According to r²SCAN+SOC, a neutral aluminum-on-tantalum antisite defect (site 2 of 3) in Zr₃Ta₃Al₂C₄ (#156) (36-atom cell, chemical potentials of the pure elements) has a formation energy of 2.14 eV.
According to hybrid DFT (HSE06), a neutral calcium-on-nickel antisite defect in CaNi₂In₂ (#139) (25-atom cell, chemical potentials of the pure elements) (remark: doubtful: it includes the strain energy of another functional's geometry) has a formation energy of 1.09 eV.
At the DFT (r2SCAN) level, a neutral sulfur vacancy defect (site 1 of 2) in Y₆BiAs₂S₃ (#2) (36-atom cell, chemical potentials of the pure elements) shows a formation energy of 4.83 eV.
At the DFT-LDA level, neutral krypton at an interstitial site in K₂ZnO₂ (#72) (30-atom cell, chemical potentials of the pure elements) (remark: doubtful: it includes the strain energy of another functional's geometry) shows a formation energy of 2.03 eV.
According to DFT (PBEsol), a neutral manganese vacancy defect (next to 2 Co, 4 Ni and 6 Pd) in Mn₂CoPd₂Ni₃ (#25) (32-atom cell, chemical potentials of the pure elements) has a formation energy of 1.87 eV.
At the SOGGA level, a neutral oxygen vacancy defect (site 2 of 3) in Rb₄K₂Fe₂O₅ (#8) (26-atom cell, chemical potentials of the pure elements) (remark: doubtful: it includes the strain energy of another functional's geometry) shows a formation energy of 4.68 eV.
According to PET-OMAD-S (machine-learned potential), a neutral aluminum vacancy defect in ordered AlAs₀.₅Sb₀.₅ (#166) (28-atom cell, chemical potentials of the pure elements) has a formation energy of 0.55 eV.
According to hybrid DFT (HSE06), a neutral silver vacancy defect in K₃Ag₂F₇ (#68) (24-atom cell, chemical potentials of the pure elements) (remark: doubtful: it includes the strain energy of another functional's geometry) has a formation energy of 1.61 eV.
At the BEEF-vdW level, a neutral phosphorus vacancy defect in In₂PBi (#122) (32-atom cell, chemical potentials of the pure elements) (remark: doubtful: it includes the strain energy of another functional's geometry) shows a formation energy of 1.26 eV.
According to BEEF-vdW, neutral oxygen at an interstitial site in Ca₂MnSnSe₄ (#10) (32-atom cell, chemical potentials of the pure elements) (remark: doubtful: it includes the strain energy of another functional's geometry) has a formation energy of -0.83 eV.
According to r²SCAN+D3(BJ)-ATM, a neutral zirconium vacancy defect (site 2 of 3) in Zr₅P₂S₄ (#166) (33-atom cell, chemical potentials of the pure elements) has a formation energy of 2.33 eV.
According to hybrid DFT (HSE06), a neutral magnesium-on-silver antisite defect in MgY₂Ag (#225) (32-atom cell, chemical potentials of the pure elements) (remark: doubtful: it includes the strain energy of another functional's geometry) has a formation energy of 0.19 eV.
At the r²SCAN+rVV10 level, a neutral Ni-on-Si antisite (site 2 of 2) in Zr2NiSi3 (Fmmm) (24-atom cell, from the pure elements) shows a formation energy of 0.35 eV.
At the hybrid DFT (HSE06) level, the neutral potassium self-interstitial in CsKSeF₆ (#149) (27-atom cell, chemical potentials of the pure elements) (remark: doubtful: it includes the strain energy of another functional's geometry) shows a formation energy of 0.12 eV.
According to hybrid DFT (HSE06), a neutral platinum vacancy defect (8-fold site) in Y₂HfPt₃Si₄ (#115) (30-atom cell, chemical potentials of the pure elements) (remark: doubtful: it includes the strain energy of another functional's geometry) has a formation energy of 3.65 eV.
According to hybrid DFT (HSE06), a neutral germanium-on-silicon antisite defect in SrZn₂GeSi (#107) (25-atom cell, chemical potentials of the pure elements) (remark: doubtful: it includes the strain energy of another functional's geometry) has a formation energy of -0.16 eV.
According to SOGGA, a neutral N interstitial in YTe2 (P4/nmm) (24-atom cell, Y-rich) (remark: doubtful: it includes the strain energy of another functional's geometry) has a formation energy of 3.01 eV.
According to OFR2, neutral krypton at an interstitial site in PbRu₂O₆ (#162) (27-atom cell, chemical potentials of the pure elements) (remark: doubtful: it includes the strain energy of another functional's geometry) has a formation energy of 4.57 eV.
According to MS1, neutral carbon at an interstitial site in Hf₃Zr₃Nb₂N₈ (#12) (48-atom cell, chemical potentials of the pure elements) (remark: doubtful: it includes the strain energy of another functional's geometry) has a formation energy of 6.11 eV.
At the DFT (PBEsol) level, a neutral silicon vacancy defect (site 7 of 8) in TiPt₄Pd₃Si₈ (#6) (32-atom cell, chemical potentials of the pure elements) shows a formation energy of 1.55 eV.
According to PET-OMat-S (machine-learned potential), the neutral copper self-interstitial in Ag₃Cu (#129) (32-atom supercell, Cu-rich conditions) has a formation energy of 2.13 eV.
At the DFT (r2SCAN) level, a neutral O vacancy (site 3 of 8) in HfTi3O8 (Cm) (36-atom cell, from the pure elements) shows a formation energy of 5.50 eV.
According to hybrid DFT (HSE06), a neutral palladium-on-magnesium antisite defect in MgPd₅Ga (#123) (28-atom cell, chemical potentials of the pure elements) (remark: doubtful: it includes the strain energy of another functional's geometry) has a formation energy of 1.97 eV.
At the DFT (PBEsol) level, the neutral gold self-interstitial in Ba₂Au₃Zn₄Ge (#115) (30-atom cell, chemical potentials of the pure elements) shows a formation energy of 0.93 eV.
According to r²SCAN+rVV10, a neutral copper vacancy defect in Ag₇Cu (#139) (32-atom supercell, Ag-rich conditions) has a formation energy of 0.94 eV.
At the optPBE-vdW level, the neutral bismuth self-interstitial in Sr₈ZnBi₅ (#82) (28-atom cell, chemical potentials of the pure elements) (remark: doubtful: it includes the strain energy of another functional's geometry) shows a formation energy of -1.57 eV.
According to MACE-MPA-0 (machine-learned potential), a neutral Cu vacancy in BaMgCuAs2 (I-4m2) (25-atom cell, from the pure elements) has a formation energy of 1.03 eV.
At the DFT (PBEsol) level, a neutral vanadium vacancy defect in TiVInC (#164) (32-atom cell, chemical potentials of the pure elements) shows a formation energy of 3.34 eV.
At the optB88-vdW level, the neutral zinc self-interstitial in Hg₂Zn₃S₄Se (#119) (30-atom cell, chemical potentials of the pure elements) (remark: doubtful: it includes the strain energy of another functional's geometry) shows a formation energy of 2.06 eV.
At the DFT (r2SCAN) level, a neutral O vacancy (4-fold site) in LiNb2O4 (Pnnm) (28-atom cell, from the pure elements) (remark: doubtful: it includes the strain energy of another functional's geometry) shows a formation energy of 5.34 eV.
According to r²SCAN+D3(BJ), a neutral aluminum vacancy defect (site 2 of 2) in Ba₂RuAlO₆ (#166) (40-atom cell, chemical potentials of the pure elements) (remark: not the ground state) has a formation energy of 8.67 eV.
At the DFT-LDA level, neutral xenon at an interstitial site in Sr₃Bi₂ (#167) (30-atom supercell, Bi-rich conditions) (remark: doubtful: it includes the strain energy of another functional's geometry) shows a formation energy of 0.92 eV.